First-principles data

1. a-InGaZnO4 functionalized with OH at 6.9 groups/nm², surface O atom (bonded to Ga and In; accepting an H bond from N; 1.2 Å below the adsorbate-free surface's top heavy atom) beside reacted ZrCp(NMe2)3 (turned into C11H24N3Zr (with H from the slab, on Ga and O)), adsorption density 0.86 nm⁻²: HSE06 ΔSCF on r2SCAN+rVV10 geometries (remark: its lab check passed, but had no case like this; one small patch, and a learned potential made the glass; the surface is metastable, as it has a lower form; other products may be lower) O 1s XPS peak position on a binding-energy scale zeroed at the adsorbate-free surface's vacuum level and calibrated with one measured line 534.47 eV, O 1s binding energy shift relative to the substrate peak -0.06 eV
2. a-Al2O3 functionalized with OH at 7.2 groups/nm², surface O atom (bonded to H and 2 Al; donating an H bond to O; 2.5 Å below the adsorbate-free surface's top heavy atom) beside intact adsorbed GeCl4, adsorption density 0.90 nm⁻²: HSE06 ΔSCF on r2SCAN+rVV10 geometries (remark: its lab check passed, but had no case like this; one small patch, and a learned potential made the glass; the surface is metastable, as it has a lower form; a bond of the surface opens) O 1s XPS peak position on a binding-energy scale zeroed at the adsorbate-free surface's vacuum level and calibrated with one measured line 537.63 eV, O 1s binding energy shift relative to the substrate peak 1.63 eV
3. Ge(100)-(2×1) with every dimer capped by one OH and one H, the OH groups aligned on one side of the row, surface O atom (bonded to Ge, and to Si of the adsorbate; level with the adsorbate-free surface's top heavy atom) beside the adsorbed product of the step O-H* + SiH3(NiPr2) → O-SiH3* + HNiPr2, adsorption density 0.78 nm⁻²: r2SCAN ΔSCF on r2SCAN+rVV10 geometries (remark: its lab check passed, but had no case like this; the product may have lower forms) O 1s XPS peak position on a binding-energy scale zeroed at the adsorbate-free surface's vacuum level and calibrated with one measured line 535.57 eV
4. MgO(111) after surface hydroxylation, with 13.1 OH/nm² in bridging positions, O atom (in CH3O3S; bonded to S, and to 3 Mg of the surface) of the adsorbed product of the step OH* + MeSO3H → O3SMe* + H2O, adsorption density 1.09 nm⁻²: PBEsol ΔSCF on r2SCAN+rVV10 geometries (remark: its lab check passed, but had no case like this; the product may have lower forms) O 1s XPS peak position on a binding-energy scale zeroed at the adsorbate-free surface's vacuum level and calibrated with one measured line 535.49 eV, O 1s binding energy shift relative to the substrate peak 3.13 eV
5. α-cristobalite SiO2(101) with 4.9 single silanols per nm², surface O atom (bonded to Si, and to Hf of the adsorbate; 0.2 Å above the adsorbate-free surface's top heavy atom) beside the adsorbed product of the step O-H* + Hf(MeCp)2Me(OMe) → O-Hf(MeCp)2Me* + MeOH, coverage 0.61 per nm²: r2SCAN ΔSCF on r2SCAN+rVV10 geometries (remark: its lab check passed, but had no case like this; the product may have lower forms) O 1s XPS peak position on a binding-energy scale zeroed at the adsorbate-free surface's vacuum level and calibrated with one measured line 536.44 eV, O 1s binding energy shift relative to the substrate peak -1.53 eV, initial-state component of the O 1s binding energy shift with respect to the substrate line -0.76 eV, O 1s core-level shift from the substrate line (final-state part only) -0.77 eV
6. hydroxylated monoclinic HfO2(-111), with 2.3 terminal OH and 2.3 bridging OH per nm², surface O atom (bonded to 2 H and Hf; donating 2 H bonds to O; 0.1 Å above the adsorbate-free surface's top heavy atom) beside reacted acetylacetone (enol) (split into C5H7O2 (on Hf) and H (on O)), coverage 0.76 per nm²: HSE06 ΔSCF on r2SCAN+rVV10 geometries (remark: its lab check passed, but had no case like this; other products may be lower) O 1s XPS peak position on a binding-energy scale zeroed at the adsorbate-free surface's vacuum level and calibrated with one measured line 538.28 eV, O 1s binding energy shift relative to the substrate peak 3.09 eV
7. (111) surface of TiN with a full oxygen overlayer where the next nitrogen layer would lie and hydrogen on every third oxygen atom, O atom (bonded to O, and to Ti of the surface; one of 2 alike) of intact adsorbed O2, adsorption density 1.08 nm⁻²: r2SCAN ΔSCF on r2SCAN+rVV10 geometries (remark: its lab check passed, but had no case like this; an idealized termination; at best metastable, as a reacted form is lower; a bond of the surface opens) O 1s binding energy (referenced to the Fermi level, calibrated to one measured line) 531.44 eV
8. hydroxylated (010) surface of β-Ga2O3 with OH densities of 5.8 nm⁻² (terminal) and 5.8 nm⁻² (bridging), surface O atom (bonded to H and Ga, and to Ga of the adsorbate; donating an H bond to O; 0.4 Å below the adsorbate-free surface's top heavy atom; one of 2 alike) beside the adsorbed product of the step (O)2GaEt* + H2O → (O)2Ga(OH)* + C2H6 (earlier: GaEt3 binds at O-H and loses Et as C2H6, then the grafted group loses Et as C2H6 to another O-H), adsorption density 0.73 nm⁻²: HSE06 ΔSCF on r2SCAN+rVV10 geometries (remark: its lab check passed, but had no case like this; the product may have lower forms) O 1s XPS peak position on a binding-energy scale zeroed at the adsorbate-free surface's vacuum level and calibrated with one measured line 536.91 eV, O 1s binding energy shift relative to the substrate peak 1.15 eV
9. hydroxylated monoclinic ZrO2(-111), with 4.5 bridging OH per nm², O atom (in C6H18N3O3Zr; bonded to H and O; accepting an H bond from O, donating an H bond to O) of the adsorbed product of the step O-Zr(NMe2)3* + O3 → O-Zr(NMe2)2(NMeCH2-OOOH)* (earlier: Zr(NMe2)4 binds at O-H and loses NMe2 as HNMe2), coverage 0.75 per nm²: r2SCAN ΔSCF on r2SCAN+rVV10 geometries (remark: its lab check passed, but had no case like this; the product may have lower forms; less sure, as electrons probably drifted into a level that the hole pulls down) O 1s XPS peak position on a binding-energy scale zeroed at the adsorbate-free surface's vacuum level and calibrated with one measured line 538.69 eV, O 1s binding energy shift relative to the substrate peak 4.03 eV, O 1s core-level shift from the substrate line (final-state part only) 0.88 eV
10. gaseous tetraisopropoxozirconium (Zr(OiPr)4), O atom (bonded to C and Zr; one of 4 alike), isolated gas-phase molecule: PBEsol ΔSCF on r2SCAN+rVV10 geometries (remark: its lab check passed, but lacked some of these elements) O 1s BE (vs. E_vac, one-point calibration to experiment) 536.41 eV, O 1s core-level shift with respect to O bound to 2 H atoms in gaseous H2O -3.49 eV
11. Si(100)-(2×1) with every dimer capped by one OH and one H, the OH groups aligned on one side of the row, surface O atom (bonded to H and Si, and to Zr of the adsorbate; level with the adsorbate-free surface's top heavy atom; one of 2 alike) beside intact adsorbed ZrCl4, adsorption density 0.85 nm⁻²: HSE06 ΔSCF on r2SCAN+rVV10 geometries (remark: its lab check passed, but had no case like this) O 1s XPS peak position on a binding-energy scale zeroed at the adsorbate-free surface's vacuum level and calibrated with one measured line 537.11 eV
12. bare (010) surface of NiSi (space group Pnma, b < a and b < c), O atom (bonded to Ru, and to Si of the surface; one of 3 alike) of intact adsorbed RuO4, adsorption density 0.89 nm⁻²: PBEsol ΔSCF on r2SCAN+rVV10 geometries (remark: its lab check passed, but had no case like this; the thin slab distorts; the surface is metastable, as it has a lower form; partly dissociated, with a bond stretched by over 18%; at best metastable, as a reacted form is lower) O 1s binding energy (referenced to the Fermi level, calibrated to one measured line) 529.56 eV
13. pristine RuAl(110), O atom (bonded to S, and to Al of the surface) of intact adsorbed SO2, adsorption density 1.00 nm⁻²: RPBE ΔSCF on r2SCAN+rVV10 geometries (remark: its lab check passed, but had no case like this) O 1s binding energy (referenced to the Fermi level, calibrated to one measured line) 530.20 eV
14. Ru(0001)-p(2×2)-O (θ = 1/4, hcp sites), surface O atom (bonded to Ru, and to Al of the adsorbate; 0.8 Å above the adsorbate-free surface's top heavy atom) beside reacted AlH3(NMe3) (split into C3H11AlN (on O and Ru) and H (on Ru)), adsorption density 0.99 nm⁻²: PBEsol ΔSCF on r2SCAN+rVV10 geometries (remark: its lab check passed, but had no case like this; other products may be lower) O 1s binding energy (referenced to the Fermi level, calibrated to one measured line) 528.80 eV
15. hydroxylated (0001) surface of hexagonal La2O3 with 10.0 OH groups per nm², surface O atom (bonded to H and 2 La; accepting an H bond from O; level with the surface's top heavy atom): HSE06 ΔSCF on r2SCAN+rVV10 geometries (remark: its lab check passed, but had no case like this; one of several forms of this termination; the surface is metastable, as it has a lower form; a little less sure, as it converged slowly) O 1s BE (vs. E_vac, one-point calibration to experiment) 534.12 eV
16. Pt/a-HfO2/Pt junction with (111)-oriented electrodes, O atom (bonded to 4 Hf at 2.12 to 2.25 Å; 5.2 Å into the amorphous HfO2 from the electrode's outer plane) in a stack: PBEsol ΔSCF on r2SCAN geometries (remark: atoms' shifts narrowly missed their lab check; one small model of the interface; the stack has a lower, rebuilt form; the oxide's binding energies are probably too high) O 1s binding energy relative to the Fermi level, calibrated to one measured line 529.59 eV